Calculated properties

Within HSE06+D3, a 2D sheet of rhombohedral HfS2 (hafnium disulfide) [R-3m] (3-layer) is found to have an electron effective mass of 0.43 m_e.